HSE predicts that monoclinic Mg2Pd5Ag3Au2 (space group Cm, no. 8) (at 7.5 GPa) has a DOS within ~0.4 eV of E_F of 0.243 states/eV per atom.
HSE predicts that tetragonal ScIr2Co (space group P4/mmm, no. 123) has a computed band gap of 0.00 eV.
HSEsol predicts that tetragonal Cs2MnF4 (space group I4/mmm, no. 139) has a Debye temperature (elastic) of 224.6 K.
HSE03 predicts that orthorhombic HfSe3 (space group Cmcm, no. 63) (-0.5% biaxial strain in the (010) plane) has a computed band gap of 0.67 eV. In the lab, unstrained HfSe3 (ZrSe3 type, P21/m) shows an optical gap of 1.02 eV (diffuse reflectance spectroscopy).
mBEEF gives tetragonal WAl3 (space group I4/mmm, no. 139) a formation energy of -0.12 eV/atom.
B3PW91 predicts that Ga2Al4As3Sb3 (space group P3m1) has a computed E_g (direct) of 0.961 eV.
OFR2 gives Co3Ga (space group Pm-3m) (+1% biaxial strain in the (001) plane) a DOS within ~0.2 eV of E_F of 0.948 states/eV per atom, a ⟨v_F⟩ of 2.173 10⁵ m/s, a spin polarization around the Fermi energy of -80.28 %, a largest on-site spin moment of 1.459 Bohr magnetons, an E(ε) − E(0) of 0.143 meV atom⁻¹ and a half-trace of the in-plane stress tensor (compression negative) of 0.714 GPa.
r²SCAN gives WTiSn2Se8 (space group C2/m) (-0.5% biaxial strain in the (001) plane) an E(ε) − E(0) of 0.309 meV atom⁻¹ and a half-trace of the in-plane stress tensor (compression negative) of -0.363 GPa.
GGA-PBEsol gives tetragonal TaNbPt (space group P4/nmm, no. 129) a bulk modulus B_0 of 228 GPa.
r²SCAN gives SrRuO3 (space group I4/mcm) (at 4.5 GPa) a DOS within ~0.2 eV of E_F of 0.235 states/eV per atom, a spin polarization around the Fermi energy of -90.37 % and a largest on-site spin moment of 1.420 Bohr magnetons. Measurements on SrRuO3 (perovskite, Pnma) at ambient pressure find an ordered moment of 1.4 μB (for Ru, neutron diffraction).
HSE predicts that rhombohedral H4PbNCl3 (space group R3, no. 146) has a computed E_g (direct) of 3.773 eV.
rVV10 gives orthorhombic CH2ClI (space group Pna2_1, no. 33) (+1% biaxial strain in the (001) plane, other dimensions held) a conduction-band effective mass of 1.24 m0.